DFT results

DFT-PBEsol predicts that antisite disorder in Al2Ca (space group Fd-3m) (long-range order parameter 0.76, where 1 is ordered and 0 random) has a density of states at the Fermi level of 0.50 states/(eV atom) and an energy above the perfect crystal of 0.132 eV/atom.
HSE06 on r2SCAN geometries predicts that an In atom (bonded to 6 O at 2.08 to 2.33 Å) in a-InZnO (In:Zn = 1:3) (sample 3, generated by quenching, no defect introduced) (remark: such values missed their lab check, which had only other elements; a learned potential made the glass) has a quadrupole coupling C_Q of ¹¹⁵In of 189 MHz.